Simulation summary

amorphous InGaZnO4, Zn atom (neighbours O at 1.90, 1.97 and 2.03 Å; H at 1.71 Å; nearest metal Ga at 2.93 Å; 1.71 Å from the defect) at an O vacancy holding two H (charge 0; as two H on metals; the missing O was bonded to 2 In, 1 Ga and 1 Zn; nearest metals In at 2.1 Å, Zn at 2.2 Å, Ga at 2.3 Å, In at 2.6 Å and Zn at 3.0 Å); HSE06 on r2SCAN geometries (remark: such values missed their lab check; a learned potential made the glass); C_Q(⁶⁷Zn) -22.9 MHz; quadrupole asymmetry parameter η 0.46